Within PBEsol on rescaled r2SCAN geometries, the bound vacancy–oxygen pair in Pd in Fm-3m (O adjacent to 3 Pd) (remark: not checked against measurements; run without spin, though r2SCAN would give the crystal moments) is found to have a ZPE-uncorrected E_bind(O_i–vacancy) with attraction taken as positive of 1.06 eV and a vacancy trap binding energy for the oxygen interstitial (attraction positive, r2SCAN ZPVE included) of 1.08 eV.
Within RPBE//r2SCAN+rVV10, a full inhibitor layer of trimethoxy(propyl)silane (bound by Si(nPr)(OMe)3 → SiC5H13O2* + CH3O*) on bare C54-TiSi2(001) (1.57 nm² cell, 1.3 molecules per nm²) (remark: r2SCAN+rVV10 missed its lab check on layers' densities and losses; sensitive to the site; the slab has a lower form) is found to have a mean ΔE_r per molecule of -0.63 eV and a reaction energy for reinstating the most weakly bound molecule in the layer of -0.52 eV.
A complex of a H interstitial and a F-on-O substitution (H_i–F_O) in monoclinic HfO2 in P2_1/c (at the O site with 3 Hf neighbors (average distance 2.08 Å), spin moment 0 μB in the 0 charge state and 1 μB in the -1 charge state) was studied in DD-r2SCAN (remark: one charge is never the lowest (negative U); the host also self-traps holes; such values missed their lab check), where its classical (Franck-Condon) emission energy for radiative hole capture at charge -1 equals 5.05 eV.
Within r2SCAN, an O atom (bonded to 1 In and 3 Ga; 3.65 Å from the defect) at an O vacancy holding one H (charge +1; as H on metal; the missing O was bonded to 1 In, 1 Ga and 2 Zn; nearest metals Zn at 1.7 Å, Zn at 1.9 Å, Ga at 2.2 Å, In at 2.5 Å and Zn at 3.1 Å) in amorphous InGaZnO4 of low density (4.75 g/cm³) (remark: such values missed their lab check; a learned potential made the glass) is found to have a ¹⁷O QCC (C_Q) of 3.56 MHz and a η (EFG) of 0.19.
lone Co atom on a substrate-free pristine GaSe single layer was studied in RPBE on r2SCAN+rVV10 geometries (remark: not checked against measurements), where its penetration barrier through the sheet from the most stable site equals 1.42 eV.
A C atom (bonded to H, 2 C and Ru; C-C 1.41 Å, C-Ru 2.25 Å; one of 6 alike) of intact adsorbed (benzene)(1,3-cyclohexadiene)ruthenium on Ru(0001), with a quarter layer of O in hcp hollows (2×2) (coverage 0.99 per nm²) was studied in r2SCAN on r2SCAN+rVV10 geometries, where its initial-state Bader charge of C (no core hole) equals -0.09 e, its C Bader charge (core-hole state, incl. hole charge) equals -1.25 e, its ΔN_Bader of the adsorbate (core-hole state minus ground state, overestimates charge transfer) equals 0.60 and its range of initial-state C 1s core-level shifts among like atoms (max − min) equals 0.19 eV.
A Br atom (bonded to Al) of intact adsorbed AlBr3 on (101) surface of α-cristobalite SiO2 with a single-silanol density of 4.9 nm⁻² (adsorbed at an areal density of 0.61/nm²) was studied in r2SCAN+rVV10, where its interatomic distance between bonded Br and Al atoms equals 2.25 Å and its height z (z = 0 at the top heavy atom of the adsorbate-free surface) equals 2.8 Å.
A complex of a F-on-O substitution and an As-on-Ge substitution (F_O–As_Ge) in rutile GeO2 in P4_2/mnm (q = 0) was studied in r2SCAN, where its O Bader charge averaged over 2 atoms located 2.9 Å from the center of the defect equals -1.29 e, its Bader charge on a single O atom at 3.0 Å from the defect centre equals -1.25 e, its O Bader charge averaged over 2 atoms located 3.4 Å from the center of the defect equals -1.29 e, its Bader charge on a single O atom at 3.5 Å from the defect centre equals -1.29 e and its Bader charge on a single O atom at 4.4 Å from the defect centre equals -1.30 e.
Within r2SCAN-D4//ωB97X-D3(BJ), the gas-phase dissociative ionization e⁻ + BCpCl2 → BCpCl⁺ + Cl + 2 e⁻ (remark: not checked against measurements) is found to have a thermochemical reaction threshold ΔE(0 K) of 10.00 eV.
Within r2SCAN+rVV10, a surface Si atom (bonded to H and 2 Si, and to P of the adsorbate; level with the adsorbate-free surface's top heavy atom) beside reacted PCl3 (split into Cl2P (on Si) and Cl (on Si)) on (2×1)-reconstructed Si(100) surface with each dimer atom capped by one H (adsorbed at an areal density of 0.85/nm²) (remark: other products may be lower) is found to have an interatomic distance between bonded Si and H atoms of 1.49 Å, a Si–Si bond length of 2.35 Å and a Si–P bond length to the adsorbate of 2.31 Å.
Within rev-vdW-DF2//r2SCAN+rVV10, the reaction N-H* + Hf(NO3)4 → N-Hf(NO3)3* + HNO3 at a full inhibitor layer of acetic acid (bound by AcOH + NH2* → C2H3O2* + NH3; 4.3 per nm²) on amorphous Si3N4 with 4.3 NH2 and 4.3 NH per nm² (1.16 nm² cell) (remark: not checked against measurements; its edge-sharing tetrahedra may be unusually reactive; one patch of a glass that a learned potential made; the slab has a lower form) is found to have a reaction energy from the separated reactants to the adsorbed products of 0.82 eV and a reaction energy from the separated reactants to the separated products of 0.79 eV.
Me-amd* + SiH3* formation from SiH3N(C(CH3)(NCH3))(CH3)* on (111)-oriented, Si-terminated CoSi2 (Me-amd: N,N'-dimethylacetamidinate) was studied in harmonic transition-state theory on RPBE//rev-vdW-DF2, where its log10 of the reverse rate coefficient in s⁻¹ per surface site at 300 °C, for unit coverages of the reacting species equals -6.0 and its log10 of the reactive sticking coefficient at 300 °C equals -19.3.
Within PBEsol at r2SCAN's lattice, a complex of a H interstitial and an Al-on-In substitution (H_i–Al_In) in bixbyite In2O3 in Ia-3 (charge +1, C1 symmetry, local vibrational mode: the highest of 4, mainly a stretch of O-H) (remark: rough, as the stretch pulls hard on its neighbours) is found to have a ν_harm of 3185 cm⁻¹.
The reaction Si-C + HBr → Si-Br + H-C of one molecule with one Si-C bond in amorphous SiBCN with 8 at.% H (Si28B24N54C8H10 model) (at one 1.77 Å bond picked for a low product, with the attacked Si bonded to 2 N and 1 C, and the leaving C to 1 B and 2 Si at angles of 110° and 117° to the bond) was studied in PBE0-D3(BJ) on r2SCAN+rVV10 geometries (remark: the glass is a bond-switching model; this glass's gap and easiest reactions may be those of defects; the molecule splits at another bond first; the attacked bond doesn't fully break), where its theoretical zone-centre energy gap of the cell at the product geometry equals 3.93 eV.
the isolated neutral Al–Cr diatomic system (lowest state found, impact parameter b = 0, vs. E_cm) was studied in scalar-relativistic r2SCAN (remark: not checked against measurements), where its turning-point distance for a collision energy of 1 eV equals 1.892 Å, its turning-point distance for a collision energy of 3 eV equals 1.723 Å, its turning-point distance for a collision energy of 10 eV equals 1.436 Å, its turning-point distance for a collision energy of 30 eV equals 1.168 Å, its turning-point distance for a collision energy of 100 eV equals 0.908 Å and its turning-point distance for a collision energy of 300 eV equals 0.656 Å.
Within rev-vdW-DF2//r2SCAN+rVV10, ZrCp(NMe2)3 adsorbed on Si0.5Ge0.5(100)-(2×1), with one H on each dimer atom (adsorbed without dissociation, 0.82/nm²) (remark: not checked against measurements; one random arrangement of the alloy) is found to have an E_slab+ads − E_slab − E_ads,free of -0.64 eV.
Within ωB97M-V/SMD//B3LYP-D4, the intermediate in the aqueous cleavage of the Ge-O bond of Ge(OH)3-OSiH3 (a cluster model of SiGe's oxide) by HBr (3 further explicit waters, etchant at 1 mol/L, its parts already together, associative path; at this point: adduct) is found to have a Wiberg bond index (WBI) for the Ge-O bond to the departing group of 0.34, an intrinsic atomic orbital partial charge on the central germanium atom of 1.55 e, a partial charge on the leaving oxygen from intrinsic atomic orbital analysis of -0.84 e and a Ge–Br Wiberg index for the newly created bond of 0.73.
The reaction H* + H* → H2(g) (recombinative desorption; both atoms leave one Ge atom) with both atoms from the first of two neighbouring top atoms that aren't dimerised (GeH-H and SnH-H) on H-passivated Ge(001)-(2×1) (2.56 nm² supercell) was studied in transition-state theory on HSE06-D3(BJ)//r2SCAN+rVV10 (remark: r2SCAN+rVV10 missed its lab check on barriers), where its log10(k/s⁻¹) at 300 °C equals -0.9, its log10(k/s⁻¹) at 400 °C equals 1.3 and its log10(k/s⁻¹) at 500 °C equals 2.9.
Within HSE06 ΔSCF on r2SCAN geometries, a N interstitial (N_i) in beta-Ga2O3 in C2/m (charge -1, on the O site with 3 Ga at 1.84 to 1.94 Å, atom: N with 1 O at 1.44 Å and 3 Ga at 1.91 to 1.99 Å, part of the defect) (remark: such values missed their lab check) is found to have a N 1s core-level binding energy shift relative to substitutional N on the O site in charge state -1 of 2.46 eV.
Within LAK ΔSCF on r2SCAN geometries, an O atom (neighbours Ga at 1.81 Å (which has 4 O), Zn at 1.90 Å (5 O), In at 2.23 Å (6 O); 3.4 Å from the defect) at an O vacancy (charge 0; the missing O was bonded to 2 In and 1 Ga; nearest metals In at 1.7 Å, In at 2.3 Å, Ga at 2.4 Å, Ga at 3.1 Å and Zn at 3.5 Å) in amorphous In-Ga-Zn oxide (In:Ga:Zn = 3:1:2) (remark: not checked against measurements; a learned potential made the glass; it may ionize in a larger cell) is found to have an O 1s core-level shift (CLS) from the mean O binding energy in the pristine film of -0.53 eV.
Interstitial Al in tetragonal PbTiO3 in P4mm was studied in HSE06 (remark: a lower state may be missing; this method missed its lab check on levels), where its emission FWHM at room temperature for hole capture in charge state +2 equals 0.69 eV.
An O atom (bonded to 2 In and 1 Ga; 3.88 Å from the defect) at an O vacancy (charge +2; the missing O was bonded to 2 In and 1 Ga; nearest metals In at 2.4 Å, In at 2.5 Å, Ga at 3.0 Å, In at 3.2 Å and Ga at 3.4 Å) in non-crystalline In-Ga oxide of metal composition In:Ga = 3:1 was studied in r2SCAN (remark: such values missed their lab check; a learned potential made the glass), where its ¹⁷O QCC (C_Q) equals 4.64 MHz and its η (EFG) equals 0.76.
Si-Br bond scission by H3PO4 in the halogen-etched Si model cluster Si(SiH3)3-Br in water (microsolvated by 3 extra waters, 1 mol/L etchant, associative route) was studied in LC-ωPBE-D3(BJ)/SMD//B3LYP-D4 (remark: this method missed its lab check; rough, as its top isn't a saddle), where its largest free energy barrier at 25 °C measured from the reactants or any preceding minimum equals 53.5 kJ/mol and its log10 of the per-bond transition state theory rate in s⁻¹ at 25 °C in 1 M etchant equals 3.4.
a 4-layer stack of WS2 in AbA BcB AbA BaB stacking (sites lettered from the bottom, anions in capitals) was studied in LDA (remark: not checked against measurements), where its Δz between the facing atomic planes of layers 1 and 2 (bottom layer = 1) equals 2.936 Å, its Δz between the facing atomic planes of layers 2 and 3 (bottom layer = 1) equals 2.941 Å and its Δz between the facing atomic planes of layers 3 and 4 (bottom layer = 1) equals 2.944 Å.